Calculated properties

Ta2NbN3 (P-62c) / LAK / near-Fermi-level density of states (DOS, window half-width ≈ 0.4 eV): 0.094 states/eV per atom